First-principles data

## In3P2Sb (P21), Ge substituting for Sb, 1 in 4
DFT (PBEsol) results
a: 4.163 Å
b-axis length: 7.062 Å
unit-cell edge length c: 11.46 Å
doped-site bond distance d_avg, averaged over the 4 nearest neighbours: 2.626 Å
ΔV_atom/V_atom: -2.123 %

## MnCu3Te4 (P-43m)
HSE06 hybrid DFT results
calculated Eg: 0.00 eV

## Sr2PdAuIn4 (Amm2), Ni-for-Pd substitution (NiPd), substitution level 1/4
PET-OMat-S (machine-learned potential) results
energy of substitution: 1.17 eV

## delta-Pd2Al3 (P-3m1)
DFT (PBEsol) results
density of states within about 0.4 eV of the Fermi energy: 0.237 states/eV per atom

## HfSeTe (Pm), sheet, 2 layers
r²SCAN+D3(BJ) results
cleavage energy: 0.33 J m⁻²

## ErTiGe, (001)-oriented slab, t ≈ 8 Å, outermost Er atoms replaced with La
HISS results
density of states within about 0.2 eV of the Fermi energy: 0.297 states/eV per atom
spin polarisation of the electronic states near the Fermi level: 6.62 %
largest single-site spin moment (m_max): 0.833 μ_B

## Ba2PdAu3Ga4 (P-4m2), neutral Ga vacancy (VGa) (site 2 of 3), vs. pure elements, 30 atoms/cell
HSE06 hybrid DFT results
remark: doubtful: it includes the strain energy of another functional's geometry
ΔEf: 0.96 eV

## Cs2MgCrH6 (P-3m1)
DFT-LDA results
calculated largest gap near EF: 0.406 eV
calculated ε(lowest unoccupied) − ε(highest occupied): 0.105 eV

## Tl2ZnF4 (I4/mmm), (001) facet, 6.9-Å-thick slab
PET-MAD-S 1.6 (machine-learned potential) results
γ_surf: 0.14 J m⁻²

## CaLa2P (R-3m)
PET-OMat-S (machine-learned potential) results
arithmetic mean of the Voigt and Reuss shear moduli: 12.04 GPa
VRH Young's modulus: 30.76 GPa
elastic stiffness constant C11: 51.75 GPa
elastic stiffness constant C12: 11.95 GPa
elastic stiffness constant C13: 12.05 GPa
elastic stiffness constant C33: 34.89 GPa

## Ti6PtSn2 (P-62m), Pb substituting for Sn, 1 in 6
r2SCAN meta-GGA results
energy of substitution: 0.76 eV

## Hg2Zn3Se3Te2 (Cm), (010) facet, 8.5-Å-thick slab
r2SCAN meta-GGA results
ionization potential: 5.57 eV

## SnGe (R-3m), Si substituting for Sn (next to 4 Ge), 1 in 16
r²SCAN+rVV10 results
density of states within about 0.4 eV of the Fermi energy: 0.111 states/eV per atom

## NiIn3 (P42/mnm), (100) surface, 13.5 Å film
HSE06 hybrid DFT results
work function φ: 4.19 eV

## tetragonal barium peroxide (I4/mmm), Be-for-O substitution (BeO), substitution level 1/32
DFT (PBEsol) results
calculated largest gap near EF: 1.217 eV
calculated ε(lowest unoccupied) − ε(highest occupied): 0.758 eV

## Ti6ZnAl (Pm-3)
DFT (PBEsol) results
average volume per atom: 15.8 Å3/atom